First-principles data

formula & system & method & remark & result \\
\hline
amorphous SiO2 network averaging 1/6 OH group per Si atom (model stoichiometry Si36O75H6) & one He atom & transition-state theory on r²SCAN+rVV10 & not checked against measurements; the glass is a bond-switching model; uncertain by an order of magnitude or more; a real film may be far more permeable & lg P at 25 °C (permeability P in mol/(m·s·Pa), dilute permeant, median over 5 cells) -17.4; lg P at 200 °C (permeability P in mol/(m·s·Pa), dilute permeant, median over 5 cells) -15.8; lg P at 400 °C (permeability P in mol/(m·s·Pa), dilute permeant, median over 5 cells) -15.0 \\
amorphous carbon hydrogenated to 36 at.% H (model composition C96H54) & one HF molecule, diffusion bottleneck of a single cell, 26-atom C ring, center 1.44 Å from the nearest atom of the guest-free host, shortest contact d(H–C) = 1.64 Å & transition-state theory on r²SCAN+rVV10 & not checked against measurements; the glass is a bond-switching model; uncertain by an order of magnitude or more; a real film may be far more permeable & log10(P in mol/m/s/Pa) for the given cell, dilute-gas regime, 200 °C -24.3; log10(P in mol/m/s/Pa) for the given cell, dilute-gas regime, 400 °C -21.6 \\
amorphous SiBCN with 8 at.% H (Si28B24N54C8H10 model) & one HF molecule & transition-state theory on r²SCAN+rVV10 & not checked against measurements; the glass is a bond-switching model; for the intact gas, which may also react with the glass; may be too low, as a cell with no path isn't counted; uncertain by an order of magnitude or more; a real film may be far more permeable; in some cells the gas reacts beyond the saddle & lg P at 200 °C (permeability P in mol/(m·s·Pa), dilute permeant, median over 3 cells) -13.8; lg P at 400 °C (permeability P in mol/(m·s·Pa), dilute permeant, median over 3 cells) -14.1 \\
vitreous SiO2 & one Kr atom & transition-state theory on PBE0-D3(BJ) on r²SCAN+rVV10 geometries & not checked against measurements; a learned potential made the glass; uncertain by an order of magnitude or more & lg P at 200 °C (permeability P in mol/(m·s·Pa), dilute permeant, median over 5 cells) -31.8; lg P at 400 °C (permeability P in mol/(m·s·Pa), dilute permeant, median over 5 cells) -26.6; lg P at 900 °C (permeability P in mol/(m·s·Pa), dilute permeant, median over 5 cells) -21.3 \\
hydrogenated amorphous silicon carbon nitride (SiCN:H) with 21 at.% H (model composition Si46N32C26H28) & one CH4 molecule, one simulation cell's bottleneck, Si8C4N4 ring, centered 1.51 Å from the closest atom of the pristine glass, closest contact H···H = 1.81 Å & transition-state theory on r²SCAN+rVV10 & not checked against measurements; the glass is a bond-switching model; for the intact gas, which may also react with the glass; uncertain by an order of magnitude or more; a real film may be far more permeable & log10(P in mol/m/s/Pa) for the given cell, dilute-gas regime, 25 °C -58.7; log10(P in mol/m/s/Pa) for the given cell, dilute-gas regime, 200 °C -42.7; log10(P in mol/m/s/Pa) for the given cell, dilute-gas regime, 400 °C -34.5 \\
organosilicate glass (SiCOH) with one methyl group to three Si (modelled as Si30C10O55H30) & one Cl2 molecule & transition-state theory on r²SCAN+rVV10 & not checked against measurements; the glass is a bond-switching model; may hold only below about 10^4 Pa; uncertain by an order of magnitude or more; a real film may be far more permeable; in some cells a lower path may be missing, or the top is approximate, as no saddle converged & lg P at 25 °C (permeability P in mol/(m·s·Pa), dilute permeant, median over 5 cells) -24.0 \\
hydrogenated amorphous silicon carbonitride (SiCN:H) with 39% H (modelled as Si36N22C28H54) & one CH4 molecule & transition-state theory on r²SCAN on r²SCAN+rVV10 geometries & not checked against measurements; the glass is a bond-switching model; uncertain by an order of magnitude or more; a real film may be far more permeable; in some cells one of the path's saddles is unconfirmed, so the barrier may be too low & lg P at 25 °C (permeability P in mol/(m·s·Pa), dilute permeant, median over 5 cells) -33.3; lg P at 200 °C (permeability P in mol/(m·s·Pa), dilute permeant, median over 5 cells) -26.6; lg P at 400 °C (permeability P in mol/(m·s·Pa), dilute permeant, median over 5 cells) -23.2 \\
porous organosilicate glass (SiCOH) with a CH3:Si ratio of 2:3 (Si27C18O45H54 model) & one HCl molecule & transition-state theory on rev-vdW-DF2 on r²SCAN+rVV10 geometries & not checked against measurements; the glass is a bond-switching model; uncertain by an order of magnitude or more; a real film may be far more permeable; in some cells a lower path may be missing, or the top is approximate, as no saddle converged, or the gas only turns or shifts at the saddle & lg P at 200 °C (permeability P in mol/(m·s·Pa), dilute permeant, median over 5 cells) -11.2; lg P at 400 °C (permeability P in mol/(m·s·Pa), dilute permeant, median over 5 cells) -11.7 \\
amorphous SiOCN with 11% H (modelled as Si40O40N18C10H14) & one NH3 molecule, at one cell's bottleneck, in a ring of 8 Si, 2 C, 1 N and 5 O atoms, centred 2.22 Å from the nearest atom of the undisturbed glass, closest contact H to N 1.91 Å & transition-state theory on r²SCAN+rVV10 & not checked against measurements; the glass is a bond-switching model; may hold only below about 10^1 Pa; uncertain by an order of magnitude or more; a real film may be far more permeable & log10(P in mol/m/s/Pa) for the given cell, dilute-gas regime, 25 °C -23.9 \\
carbon-bridged OSG (SiCOH) with bridging CH2:O = 1:3 (model Si32C16O48H32) & one Cl2 molecule & transition-state theory on r²SCAN on r²SCAN+rVV10 geometries & not checked against measurements; the glass is a bond-switching model; may hold only below about 10^4 Pa; for the intact gas, which may also react with the glass; may be too low, as a cell with no path isn't counted; uncertain by an order of magnitude or more; a real film may be far more permeable; in some cells one of the path's saddles is unconfirmed, so the barrier may be too low & lg P at 25 °C (permeability P in mol/(m·s·Pa), dilute permeant, median over 2 cells) -63.7 \\